First-principles data

Sn9Si3O16 [C222], neutral O vacancy (site 5 of 6), 28-atom cell, from the pure elements
functional: r2SCAN+rVV10
remark: doubtful: it includes the strain energy of another functional's geometry
energy of formation: 3.91 eV

YInN2 [Imm2], Cd substituting for Y (site 3 of 4), 1 in 8
functional: DFT-PBE
largest local magnetic moment (spin contribution): 0.127 Bohr magnetons

A-type lanthanum sesquioxide
functional: DFT-PBE
theoretical smallest direct gap: 3.975 eV
lab value: La2O3 (C-form, Ia-3): optical gap 5.6 eV (film, onset of strong absorption, UV absorption edge)

GaN4Sc3 [No. 65]
functional: r2SCANh
theoretical bandgap: 1.59 eV

MgO2Zn [No. 156], zinc-site manganese (Mn_Zn), 1 in 9
functional: DFT-PBE
a-axis length: 3.304 Å
c-axis length: 5.220 Å
average distance from the impurity site to the 4 nearest atoms: 2.052 Å
atomic volume change ΔΩ/Ω0: 0.493 %

Nb8CN7 [P-3m1], neutral B interstitial, 32-atom cell
functional: PW91
electronic DOS in a window of about ±0.4 eV centered on the Fermi energy: 0.269 states/eV per atom

In2S2Se [No. 9]
functional: HSE03
theoretical largest energy gap near the Fermi level: 2.244 eV
theoretical energy of the lowest unoccupied state relative to the highest occupied state: 2.244 eV

H6Mg2Os [No. 225]
functional: DFT (r2SCAN)
theoretical largest energy gap near the Fermi level: 3.789 eV
theoretical energy of the lowest unoccupied state relative to the highest occupied state: 3.789 eV

Ge2MgO4Sn [No. 38]
functional: DFT (LDA)
theoretical bandgap: 0.97 eV

cadmium(II) telluride, (110) slab, 9.4 Å film
functional: revPBE+D3(BJ)
electron affinity χ: 3.76 eV
lab value: CdTe (zinc blende, F-43m): electron affinity 4.28 eV (300 K)

AlAs2GaIn4Sb4 [No. 8]
functional: PET-OMat-S (machine-learned potential)
volume per atom: 31.8 Å³ per atom

CoCu [No. 12], (100) slab, 16.2 Å film
functional: DFT-PBEsol
net magnetic moment μ: 0.78 μ_B/atom